With PBE+D3(BJ), we obtain for the (100) Na₄AgCl₅ surface (space group Immm) (6.0 Å slab) (remark: doubtful: it includes the strain energy of another functional's geometry) a surface energy σ of 0.51 J m⁻². Calculations on the (110) VFe surface (space group Pm3̄m) (6.0 Å slab) with MACE-MPA-0 (machine-learned potential) yield a surface energy σ of 2.31 J m⁻². With vdW-DF-cx, we obtain for Ni₂GeSi (space group Pmm2) a N(E) within ~0.2 eV of EF of 0.321 states/eV per atom and a mean Fermi speed of 5.745 10⁵ m/s. With EAM (force field), we obtain for CuPt₃Al₁₂ (space group Im3̄m) a compression modulus of 140 GPa. With r2SCAN, we obtain for a (010) film of CoCuSi2 (about 11 Å thick (on the ordered crystal's own axes), with Au for the outermost Cu) a N(E) within ~0.2 eV of EF of 0.501 states/eV per atom. With PBEsol, we obtain for the (001) Ti₃CN₂ surface (space group I4/mmm) (6.4 Å slab) a mean distance to the closest neighbouring atom of 2.067 angstrom, a vertical distance between the film's topmost and bottommost nuclei of 4.341 angstrom and a closest atom–atom distance of 2.016 angstrom. With PET-OMat-S (machine-learned potential), we obtain for WSiC₂ (space group R3m) a stiffness matrix element C44 of 71.09 GPa, a ν_VRH of 0.328, a longitudinal wave speed cL in a polycrystal of 6.287 km s⁻¹, a polycrystalline transverse sound velocity of 3.181 km s⁻¹ and a Debye temperature derived from elastic moduli of 467.4 K. With PBE, we obtain for the neutral F vacancy (next to 9 F and 3 Lu) in lutetium trifluoride (LuF₃) (space group P3̄c1) (calculated in a cell of 24 atoms) a mean radial shift ⟨Δr⟩ of the defect's first neighbours (negative if inward) of -0.053 angstrom and a maximum host-atom displacement Δr_max of 0.495 angstrom. Calculations on tantalum ditelluride (TaTe₂) (space group P6₃mc) with LDA yield a N(E) within ~0.4 eV of EF of 0.690 states/eV per atom. With PW91, we obtain for a slab cut parallel to the (111) plane of diiridium phosphide (Ir₂P) (≈10 Å thick, Ir → Co substitution at the outermost Ir sites) a N(E) within ~0.2 eV of EF of 0.850 states/eV per atom, a spin polarization near the Fermi level of -61.53 % and a maximum spin magnetic moment on a single atom of 1.120 Bohr magnetons. With r2SCAN, we obtain for the (101̄0) 2H-aluminium phosphide surface (6.7 Å slab) (remark: doubtful: it includes the strain energy of another functional's geometry) a surface energy σ of 0.90 J m⁻². With PBE, we obtain for Sc₂InN₃ (space group I4/mmm) a stiffness matrix element C44 of 134.2 GPa. Calculations on WMo₃Se₃S₃Te₂ (space group Pm) with optB88-vdW yield an electron band mass of 0.70 mₑ. With PBE+D3(BJ), we obtain for neutral Se on the W site (site 4 of 4) in W₄Se₅Te₃ (space group P3m1) (calculated in a cell of 36 atoms) a mean radial shift ⟨Δr⟩ of the defect's first neighbours (negative if inward) of 0.179 angstrom and a maximum host-atom displacement Δr_max of 0.336 angstrom. Calculations on actinium dihydride (AcH₂) (space group Fm3̄m) with LDA yield a N(E) within ~0.2 eV of EF of 0.311 states/eV per atom and a mean Fermi speed of 5.554 10⁵ m/s. Calculations on the (11-20) surface of InGa2Al2As5 (space group R3m) (8.2 Å film) with PBE yield a mean distance to the closest neighbouring atom of 2.485 angstrom, a vertical distance between the film's topmost and bottommost nuclei of 7.228 angstrom and a closest atom–atom distance of 2.450 angstrom.